First-principles data

Within DFT (PBEsol), lithium aluminum tantalum oxide (Li₄AlTaO₆) [Amm2, No. 38] is found to have a d_max from Li to its first coordination shell of 2.114 Å. Within DFT (PBEsol), LiSbS2 [C2/c] (-0.5% biaxial strain in the (100) plane) is found to have a d_max from Li to its first coordination shell of 2.719 Å and an out-of-plane strain normal to (100) of 0.276 %.